Simulation summary

Rh2PtAl3 in P4/mmm
functional: PBEsol
N(E) within ~0.4 eV of EF: 0.420 states/eV per atom
highest Γ-point phonon frequency of the simulation cell: 358.8 cm^-1

Sc2MoAl3 in R-3m
functional: LDA
N(E) within ~0.4 eV of EF: 0.728 states/eV per atom

Mn2CoNi9 in P-3m1
functional: optB88-vdW
N(E) within ~0.4 eV of EF: 1.151 states/eV per atom
electron spin polarization in an energy window around EF: -31.69 %
largest atomic spin magnetic moment: 3.283 μB

VMnSe2 in P-4m2
functional: rVV10+SOC
N(E) within ~0.4 eV of EF: 0.473 states/eV per atom
largest atomic spin magnetic moment: 2.062 μB
maximum on-site orbital magnetic moment (absolute value): 0.030 μB

Ga7NAs6 in R3m, on the lattice of Ga7NP6
functional: PBEsol
N(E) within ~0.4 eV of EF: 0.053 states/eV per atom

NbSn2PtSe8 in P2/m, on the lattice of NbSn2PtS8
functional: rVV10
N(E) within ~0.4 eV of EF: 0.404 states/eV per atom

W2Nb2Te5Se3 in Pm
functional: HSE06
N(E) within ~0.4 eV of EF: 0.355 states/eV per atom

Sr2MnO3 in Immm
functional: optB86b-vdW
N(E) within ~0.4 eV of EF: 0.166 states/eV per atom
electron spin polarization in an energy window around EF: -24.87 %
largest atomic spin magnetic moment: 3.126 μB